DFT results

- Σ59 (7-13)[11-2] symmetric tilt grain boundary in bcc W: PBEsol with spin–orbit coupling + Landauer transport (remark: the same calculation in r2SCAN missed its lab check) area-specific resistance 1.45 fΩ m², mean electron reflectance 53.6 %, specific Landauer conductance (per unit area) 0.3703 ×10¹⁵ S/m²